DFT results

r2SCAN gives Heusler Co₂HfAl a formation energy of -0.55 eV per atom.
HSE06 predicts that perovskite gadolinium scandium oxide has a theoretical E_g (direct) of 6.19 eV.
r2SCAN+U predicts that CuFeSc2O5 in Pmma has a formation energy of -2.62 eV per atom.
r2SCAN gives the (001) Be1 Li5 Mn2 N3 S1 surface in Pc (remark: may be polar) a surface energy of 0.90 J m-2.
r2SCAN gives the (10-1) Al2 Co1 Mn5 Ta4 surface in C2/m a surface energy of 2.70 J m-2.
r2SCAN predicts that Ba1 Te6 W2 Zn1 in P2 has a cell volume per atom of 32.9 Å³/atom.
PBEsol+DMFT at 600 K with a fixed double counting gives Au1 Cu2 Pd6 in P4₂/mnm a smaller of the magnetic-ion shares of the valence and conduction band edge states in DMFT, taken as 0 when no gap exists or a wide band sets it of 0.00 %.
r2SCAN+rVV10 gives Nb2 O7 Sn1 in Cc a total magnetic moment per atom of 0.00 μB/atom.